[harmonic transition-state theory on r2SCAN+rVV10//rev-vdW-DF2] surface step CHCHCHCHCCH* + O* → CHCCHCHCCH* + OH* on the (111) face of molybdenum (remark: the same calculation in rev-vdW-DF2 missed its lab check on barriers): common logarithm of the rate constant of the forward reaction in s⁻¹ per site, at 200 °C and unit coverages = 0.1, common logarithm of the rate constant of the forward reaction in s⁻¹ per site, at 300 °C and unit coverages = 2.3, common logarithm of the rate constant of the forward reaction in s⁻¹ per site, at 400 °C and unit coverages = 3.9, log10 of the reverse rate constant in s⁻¹ at 300 °C, per site at unit coverages = -2.6
[harmonic transition-state theory on RPBE//rev-vdW-DF2] CHCHCHCH* → CHCHCHC* + H* on Ru(0001): log10 of the forward rate constant in s⁻¹ at 200 °C = 11.4, log10 of the forward rate constant in s⁻¹ at 300 °C = 11.8, log10 of the forward rate constant in s⁻¹ at 400 °C = 12.0, log10 of the reverse rate constant in s⁻¹ at 300 °C, per site at unit coverages = 8.1